Simulation summary

## CoTa2 [I4/mcm, no. 140], uniaxially strained by -0.8% along [001]
r2SCAN meta-GGA results
mean strain normal to the load axis: 0.208 %

## MgNaSb [P4/nmm, no. 129], uniaxially strained by +2% along [110]
DFT (PBEsol) results
mean strain normal to the load axis: -0.592 %

## Cd2BaLi2Ge2 [R-3m, no. 166], uniaxially strained by -1% along [1-100]
DFT (PBEsol) results
mean strain normal to the load axis: 0.256 %

## Ti3VS3Se5 [P3m1], -1.5% uniaxial strain along [1-100]
rev-vdW-DF2 results
mean strain normal to the load axis: 0.415 %

## NiCu3Ti12 [I4/mmm, no. 139], uniaxially strained by -1% along [110]
r2SCAN meta-GGA results
mean strain normal to the load axis: 0.376 %

## Al4GaAs5 [I-4m2, no. 119], uniaxially strained by +1% along [110]
HSE06 hybrid DFT results
mean strain normal to the load axis: -0.294 %

## CaBe2Ge2-type Ir2YSi2, uniaxially strained by +2.4% along [001]
r2SCAN meta-GGA results
mean strain normal to the load axis: -0.789 %

## In8IrLa2 [P4/mmm, no. 123], uniaxially strained by -2% along [110]
r2SCAN meta-GGA results
mean strain normal to the load axis: 0.558 %

## Pb7Se3Te4 [R-3m, no. 166], uniaxially strained by -1.6% along [0001]
r2SCAN meta-GGA results
mean strain normal to the load axis: 0.545 %

## Zn3Hg3Se4Te2 [P3m1, no. 156], uniaxially strained by -1.5% along [0001]
r2SCAN meta-GGA results
mean strain normal to the load axis: 0.456 %

## Cd3SSe2 [P3m1], +3.6% uniaxial strain along [0001]
r2SCAN meta-GGA results
mean strain normal to the load axis: -1.121 %

## Ir4FeSr2Ge3 [P-4m2, no. 115], uniaxially strained by -1.5% along [110]
DFT (PBEsol) results
mean strain normal to the load axis: 0.487 %